First-principles data

Compound & Symmetry & Functional & Result \\
\hline
Sr3In2F12 & P4/mbm, No. 127 & r2SCAN & minimum indium–fluorine bond distance d_min 2.10 Å; minimum strontium–fluorine bond distance d_min 2.50 Å \\
Rh3Ge2 & P-3m1, No. 164 & r2SCAN & minimum rhodium–germanium bond distance d_min 2.43 Å \\
Ce3Ni2Ga2 & Pbcm, No. 57 & r2SCAN & minimum nickel–gallium bond distance d_min 2.50 Å; minimum cerium–nickel bond distance d_min 2.70 Å; minimum cerium–gallium bond distance d_min 3.02 Å \\
SrH2Br4 & I-42d, No. 122 & r²SCAN+rVV10 & minimum hydrogen–bromine bond distance d_min 1.70 Å; minimum strontium–bromine bond distance d_min 3.07 Å \\
ordered Rb0.5Na0.5AlCl4 & R-3, No. 148 & r²SCAN+rVV10 & minimum aluminum–chlorine bond distance d_min 2.14 Å; minimum sodium–chlorine bond distance d_min 2.79 Å; minimum rubidium–chlorine bond distance d_min 3.55 Å \\
CsAc2PtO5 & P4/mbm, No. 127 & r2SCAN & minimum platinum–oxygen bond distance d_min 1.97 Å; minimum actinium–oxygen bond distance d_min 2.48 Å; minimum cesium–oxygen bond distance d_min 2.98 Å \\
K3NdTb2Te6 & C2/m, No. 12 & r²SCAN+rVV10 & minimum terbium–tellurium bond distance d_min 3.11 Å; minimum neodymium–tellurium bond distance d_min 3.17 Å; minimum potassium–tellurium bond distance d_min 3.45 Å \\
copper indium diselenide (CuInSe2) & P3m1, No. 156 & r²SCAN+rVV10 & minimum copper–selenium bond distance d_min 2.40 Å; minimum indium–selenium bond distance d_min 2.53 Å \\